| compound | space group | case | theory | remark | ¹⁷⁷Hf isotropic hyperfine parameter a$_{iso}$ [MHz] | ¹⁷⁷Hf dipolar HFC A$_{dip}$ (A∥ = A$_{iso}$ + 2A_dip) [MHz] |
|---|---|---|---|---|---|---|
| monoclinic HfO$_2$ | P2$_1$/c | La substituting for Hf paired with an interstitial H atom, charge -1, spin 1/2, about C1 symmetry, nucleus: Hf with 7 O at 2.05 to 2.26 Å, 3.46 Å from the atom with the most spin | PBEsol on HSE06 geometries | hardly checked against measurements for such a metal; this charge is never the stable one; the orbital term is left out, and may be large; the isotropic part lacks core polarization | 11.4 | -0.59 |